transition-state theory on RPBE//r2SCAN+rVV10 predicts that the reaction F* + H* → HF(g) (recombinative desorption) at two top atoms that face each other across a trough (Ge-F and Ge-H) on otherwise hydrogen-terminated Si(110) surface (1.25 nm² cell) (remark: r2SCAN+rVV10 missed its lab check on barriers; the products lie above the transition state) has a log10 of the rate constant in s⁻¹ at 400 °C of 1.6, a log10 of the rate constant in s⁻¹ at 600 °C of 4.5, a log10 of the rate constant in s⁻¹ at 800 °C of 6.3 and a log10 of the rate constant in s⁻¹ at 1000 °C of 7.6.
r²SCAN gives an O atom (bonded to 1 In and 3 Zn; 3.07 Å from the defect) at an O vacancy (charge 0; the missing O was bonded to 4 Zn; nearest metals Zn at 1.6 Å, Zn at 1.9 Å, Zn at 1.9 Å, Zn at 3.0 Å and In at 3.6 Å) in amorphous In-Ga-Zn-O (In:Ga:Zn = 1:1:4) (remark: not checked against measurements; a learned potential made the glass; with the core hole its sign may differ) an O 1s binding energy shift in the initial-state approximation, relative to the O mean in the pristine film of 0.19 eV and an initial-state ΔBE(O 1s) vs. the same atom without the defect of 0.07 eV.
r²SCAN gives the 3C polytype of SiC (F-43m) in which boron substitutes for 1.56% of the silicon atoms (7.6×10²⁰ dopants per cm³) (periodic array of neutral dopants, at the undoped r2SCAN lattice, no spin-orbit coupling) (remark: the same calculation in HSE06 missed its lab check) an optical effective mass of holes m*$_{opt}$ of 0.713 m_e and a bare plasma energy of 1.21 eV.
r²SCAN predicts that a vacancy–F defect pair ($\mathrm{V_{Ga}}$–$\mathrm{F_{O}}$) in beta-gallium oxide (on the Ga site with 4 O neighbours at a mean 1.84 Å and the O site with 3 Ga neighbours at a mean 1.91 Å, net spin 2 μB at charge 0 and 1 μB at charge -1) (remark: such values missed their lab check) has a 1D effective phonon energy ħΩ, charge 0, 0/-1 CCD of 29 meV, a lattice relaxation energy in charge state -1, starting from the relaxed structure of charge state 0 of 1.04 eV, a Huang–Rhys factor for lattice relaxation after the charge-state change 0 → -1, evaluated in charge state -1 of 24, a 1D effective phonon energy ħΩ, charge -1, 0/-1 CCD of 37 meV and a PL band width W(0 K) for electron capture by the 0 state of 0.51 eV.
r²SCAN gives a Ga atom (bonded to 4 O and 1 H; to 4 O without the defect; 1.82 Å from the defect) at an O vacancy holding two H (charge 0; as two H on metals; the missing O was bonded to 3 Ga; nearest metals Ga at 1.7 Å, Ga at 1.9 Å, Ga at 2.1 Å, Zn at 2.9 Å and Ga at 3.0 Å) in amorphous Ga-Zn oxide (Ga:Zn = 5:1) (remark: not checked against measurements; a learned potential made the glass; with the core hole its sign may differ) a Ga 1s binding energy shift in the initial-state approximation, relative to the Ga mean in the pristine film of -0.15 eV and an initial-state ΔBE(Ga 1s) vs. the same atom without the defect of -0.21 eV.
r²SCAN gives an O atom (bonded to 1 In and 2 Ga; 3.32 Å from the defect) at an O vacancy (charge +2; the missing O was bonded to 1 In, 2 Ga and 1 Zn; nearest metals In at 2.2 Å, Ga at 2.3 Å, Ga at 2.3 Å, Zn at 2.4 Å and Ga at 3.2 Å) in amorphous In-Ga-Zn-O (In:Ga:Zn = 1:2:1) (remark: not checked against measurements; a learned potential made the glass; includes a lasting rearrangement of the glass; without the cell's charged background, about 0.2 eV higher per unit of positive charge; with the core hole its sign may differ) an O 1s binding energy shift in the initial-state approximation, relative to the O mean in the pristine film of 0.12 eV and an initial-state ΔBE(O 1s) vs. the same atom without the defect of -0.33 eV.
rev-vdW-DF2 predicts that a two-layer stack of CdI$_{2}$-type ZnBr$_{2}$ atop ZrSe$_{2}$ in antiparallel AbC AcB order (sites lettered from the bottom, anions in capitals, strained to a common lattice) (remark: not checked against measurements) has an electrostatic potential offset between vacuum plateaus (top minus bottom) of 141.7 mV, an interlayer shear mode (SM) frequency for rigid layers of 15.3 cm⁻¹ and a rigid-layer LBM frequency of 30.7 cm⁻¹.
PBE0-D3(BJ)/SMD//B3LYP-D4 predicts that the Si–O cleavage reaction SiF$_{3}$–OHf(OH)$_{3}$ + F⁻ in water (hafnium silicate cluster model) (3 further explicit waters, etchant at 1 mol/L, associative path) (remark: this method missed its lab check; includes the metal's uptake of water; the metal may hold too few waters; forms with a further bridge, which can be much lower, were left out) has a Gibbs free energy of the third intermediate (adduct) relative to the separated reactants at 25 °C of -41.8 kJ/mol, a TS4 Gibbs energy ΔG referenced to the separate reactants at 25 °C (Si–O bond rupture) of -5.3 kJ/mol and a Gibbs free energy change from the separated reactants to the product complex at 25 °C of -28.4 kJ/mol.
r²SCAN predicts that Mn substituting for Si at the coincidence interface of C54 TiSi$_{2}$(001) with N-terminated wurtzite AlN(000$\bar{1}$) (one solute atom per 0.79 nm², matched at 4:9 surface cells, rotated by 0.1°, AlN strained by 2.5% and 1.9%, with a the shortest axis and c the longest) (remark: not checked against measurements; an idealized interface, with no sites tried inside the AlN) has a solute segregation energy to the energetically preferred site from a substitutional site in bulk TiSi$_{2}$ (negative if bound) of -1.73 eV.
ωB97M-V/SMD//B3LYP-D4 with 12 explicit outer waters predicts that the aqueous equilibrium [Pt(OH)4(H2O)2] + C6H5N3 ⇌ [Pt(C6H5N3)(OH)4(H2O)] + H2O (ligand, in any protonation state: benzotriazole) (remark: not checked against measurements, and ωB97M-V/SMD's mean absolute error on binding constants is 2.5 log units) has a log10 equilibrium constant (25 °C) of 7.4 and a ΔG° of reaction at 25 °C of -42.3 kJ/mol.
rev-vdW-DF2 predicts that the transition state of oxygen in-diffusion at the (0001) surface of ruthenium (the most weakly bound atom of an adsorbed layer of 15.7 O atoms/nm² (9 per cell), with the others left on the surface, between its most stable site up to 2.15 Å deep and that 2.15 to 4.3 Å deep) has a perpendicular height of oxygen measured from the outermost atoms of the clean surface of -2.02 Å, an O–Ru NN distance of 1.87 Å, a distance from O to its nearest O neighbor in the adlayer of 3.81 Å and a Bader effective charge of O of -0.93 e.
HSE06 on r2SCAN geometries gives a Ga atom (bonded to 5 O; 3.30 Å from the defect) at interstitial H (charge -1; as a hydroxyl; nearest metals Ga at 2.4 Å, In at 2.7 Å, Ga at 3.0 Å, Ga at 3.3 Å and Ga at 3.4 Å) in amorphous In-Ga-Zn-O (In:Ga:Zn = 1:4:1) (remark: such values missed their lab check; a learned potential made the glass; metals trap two of the electrons, and in HSE06 such forms are almost never as stable as charge +1; includes a lasting rearrangement of the glass) a gallium-71 quadrupolar coupling C_Q of -15.4 MHz.